| Compound | Symmetry | Case | Theory | Remark | Result |
|---|---|---|---|---|---|
| AuCu3 | I4/mmm | - | HSE06 | - | density of states within about 0.4 eV of the Fermi level 0.239 states/eV per atom |
| Cs2PdS2 | Cmc21 | - | HSE06 | - | calculated smallest direct gap 2.543 eV |
| ZrWAg | P4/nmm | - | r2SCAN+SOC | - | density of states within about 0.4 eV of the Fermi level 0.587 states/eV per atom |
| (001) ScGaAl surface | Pnma | 7.9-Å-thick slab | LDA | - | work function 3.54 eV |
| La4Ti2N4TeS3 | Amm2 | - | PBEsol | doubtful: the gap is so narrow that the bands may be inverted | hole mass (harmonic mean over directions) 0.509 m_e |
| Nb4AsP3 | Pmm2 | Mo substituting for Nb (site 1 of 6), 1 in 16 | PBEsol | - | calculated gap between filled and empty levels 0.000 eV |
| Hf3Co2Cu3 | P31m | rhodium substitutional on cobalt, 1 of 6 replaced | r2SCAN+rVV10 | - | substitution energy -0.84 eV |
| Pd3Ag | P63/mmc | - | PBEsol | - | density of states within about 0.2 eV of the Fermi level 1.186 states/eV per atom |